* RbOs2O6 (space group Fd-3m): r²SCAN bulk modulus 137 GPa
* Y2RhGa2 intermetallic (space group C2/m): r²SCAN bulk modulus 88 GPa
* calcium aluminum arsenide CaAl2As2 (space group R-3m): r²SCAN bulk modulus 64 GPa
* SrZn2O3 (space group Immm): r²SCAN bulk modulus 134 GPa